First-principles data

Within r²SCAN, Si_O in sapphire (Al₂O₃) is found to have a distance from the Si atom to its nearest neighbour, Al (charge -2) of 2.09 Å and a displacement of the Si atom from the lattice site (charge -2) of 0.27 Å.
Siᵢ in AlAs was studied in DD-RSH-CAM, where its distance from the Si atom to its nearest neighbour, Al (charge +2) equals 2.62 Å, its distance from the Si atom to its nearest neighbour, Al (charge +1) equals 2.50 Å, its distance from the Si atom to its nearest neighbour, Al (charge 0) equals 2.30 Å, its distance from the Si atom to its nearest neighbour, Al (charge -1) equals 2.31 Å and its distance from the Si atom to its nearest neighbour, As (charge -2) equals 2.29 Å.